First-principles data

[rSCAN] BaFeSeO6 (P312): calculated bandgap energy = 0.9 eV
[DD-r²SCANH] CsRbNaAs (P6_3mc), at 4 GPa: calculated bandgap energy = 1.6 eV
[PBEsol] AuCu3Sn4 (C2/m), under biaxial strain of -2.4% in the (100) plane, other dimensions fixed: calculated bandgap energy = 0.0 eV
[TM] MgCdSc3Ag (I4/mmm), under biaxial strain of +2% in the (110) plane, other dimensions fixed: calculated bandgap energy = 0.0 eV